Calculated properties

HSE06+D3 predicts that Pb₄SnTeS₄ (R3m) has a net magnetic moment of 0.00 μB per atom. r2SCAN+U gives Li₃Zn₃Ti₆O₁₆ (lithium zinc titanium oxide) (P2₁) (remark: the magnetic order is undecided) a net magnetic moment of 0.00 μB per atom. r2SCANh predicts that CaVO₂ (calcium vanadium oxide) (R-3m) has a net magnetic moment of 0.00 μB per atom. r2SCAN+U+rVV10 predicts that cupromolybdite (Cu₃Mo₂O₉) has a net magnetic moment of 0.00 μB per atom.